DFT results

Within AM05, Pb2BaO3 in C2/c is found to have an average electron effective mass of 0.70 mₑ.
Within GLLB-SC, SiAsS in P-1 is found to have an average electron effective mass of 0.60 mₑ.
Sn2TiBa3O9 in P-3m1 was studied in GGA-PBEsol, where its average electron effective mass equals 0.35 mₑ.
Within LDA, Sn2CdO2Br2 in C2/m is found to have an average electron effective mass of 0.43 mₑ.
Within rVV10, Y4O4I3Br in Cm is found to have an average electron effective mass of 1.27 mₑ.
Within r²SCAN, Cd2Hg2ZnS5 in Imm2 is found to have an average electron effective mass of 0.11 mₑ.
Within rev-vdW-DF2, Ca2Ge2TeSe3 in Pm is found to have an average electron effective mass of 0.21 mₑ.
Within WC, BeZn2S3 in Imm2 is found to have an average electron effective mass of 0.22 mₑ.
ZnHfO3 in R-3 was studied in GGA-PBEsol, where its average electron effective mass equals 0.39 mₑ.
Within GAM, TiAg4Te4 in I-42m is found to have an average electron effective mass of 1.85 mₑ.
Within vdW-DF2, K2RbI3 in P-3m1 is found to have an average electron effective mass of 0.32 mₑ.
Mg3GeTe4 in I-42m was studied in r²SCAN, where its average electron effective mass equals 0.51 mₑ.
Within optB88-vdW, AuLaS3 in P2_1/m is found to have an average electron effective mass of 0.42 mₑ.
Within HISS, BaSrMgSb2 in Cmc21 is found to have an average electron effective mass of 0.29 mₑ.
Within TASK, LuBaO6I in P312 is found to have an average electron effective mass of 0.88 mₑ.
Within GGA-PBEsol, PbCs2Cl2Br2 in I4/mmm is found to have an average electron effective mass of 0.31 mₑ.